DFT results

Task: estimate the transition-state theory on rev-vdW-DF2//r2SCAN+rVV10 result for H2O adsorbed on a full inhibitor layer of butyltrihydroxysilane (bound by Si(nBu)(OH)3 + OH* → SiC4H11O3* + H2O; 4.2 per nm²) on amorphous HfO2 with 6.7 OH per nm² (1.19 nm² cell, gas at 10 Pa) (remark: r2SCAN+rVV10 missed its lab check on layers' densities and losses; one patch of a glass that a learned potential made; the reference surface relaxed to a lower form).
Answer: log₁₀ of the equilibrium fractional surface coverage of the undissociated molecule at 250 °C, reactions excluded -5.0

Task: estimate the transition-state theory on r2SCAN+rVV10 result for tricarbonyl(1,3-cyclohexadiene)ruthenium adsorbed on a full inhibitor layer of ethanol (bound by EtOH → C2H5O* + ½ H2; 6.7 per nm²) on TiN(100) (clean surface) (supercell area 1.78 nm², p_gas = 10 Pa) (remark: not checked against measurements; its electronic state is in doubt; with estimated vibrations).
Answer: log₁₀ of the equilibrium fractional surface coverage of the undissociated molecule at 250 °C, reactions excluded -10.4

Task: estimate the transition-state theory on rev-vdW-DF2//r2SCAN+rVV10 result for dicarbonyl(methylcyclopentadienyl)(nitrosyl)molybdenum adsorbed on a full inhibitor layer of acetic acid (bound by AcOH + OH* → C2H3O2* + H2O; 3.4 per nm²) on a-SiO₂ (4.1 OH/nm²) (supercell area 1.45 nm², p_gas = 10 Pa) (remark: not checked against measurements; one patch of a glass that a learned potential made; the slab has a lower form; with estimated vibrations).
Answer: log₁₀ of the equilibrium fractional surface coverage of the undissociated molecule at 250 °C, reactions excluded -8.8

Task: estimate the transition-state theory on optB88-vdW//r2SCAN+rVV10 result for tris(dimethylamino)silane adsorbed on a full inhibitor layer of aniline (bound by aniline → C6H6N* + ½ H2; 2.7 per nm²), less one molecule per cell, on bare W(110) surface (supercell area 1.48 nm², p_gas = 10 Pa) (remark: not checked against measurements; with estimated vibrations).
Answer: log₁₀ of the equilibrium fractional surface coverage of the undissociated molecule at 250 °C, reactions excluded -3.8

Task: estimate the transition-state theory on r2SCAN+rVV10 result for HfCl4 adsorbed on a full inhibitor layer of 1,3-diisopropylimidazol-2-ylidene (bound by IiPr → IiPr*; 1.3 per nm²), less one molecule per cell, on bare Cu(111) (1.48 nm² cell, gas at 10 Pa) (remark: not checked against measurements; with estimated vibrations).
Answer: log₁₀ of the equilibrium fractional surface coverage of the undissociated molecule at 250 °C, reactions excluded 0.0